Computed values

When InCd (No. 129) is calculated with r2SCAN+rVV10, the mass per unit volume is 8.10 g cm⁻³, the energy above the convex hull of competing phases is 22 meV/atom, the cohesive energy E$_c$ is 1.97 eV atom⁻¹ and the total density of states (TDOS) at E$_F$ is 0.36 per eV per atom.

When GaGeAsSe (No. 160) is calculated with r2SCAN+rVV10, the net magnetic moment μ is 0.0 μB/atom.

When CrFeRb$_4$O$_8$(010) (No. 11) is calculated with r2SCAN, the γ$_{surf}$ is 0.3 J/m^2.

We ran r2SCAN+rVV10 on ordered Mg$_{0.25}$Hg$_{0.25}$Zn$_{0.5}$Se (No. 121) and found that its bulk modulus B$_0$ is 59 GPa.